* WCl$_2$(OH)$_4$²⁻ ion in water solution, spin-1 octahedral complex: ωB97M-V/SMD//B3LYP-D4 with no outer waters minimum W–Cl Wiberg bond order 0.51, max. WBI(W–Cl) 0.52, bond order between tungsten and coordinated OH⁻ from Wiberg analysis 0.64